Formula; Symmetry; Functional; Computed band gap [eV]
Ba2SiS; Cmcm; r²SCAN+rVV10; 0.0